formula	space group	method	mean atomic volume [Å³/atom]
CsTaCl6	R-3	GGA-PBEsol	31.7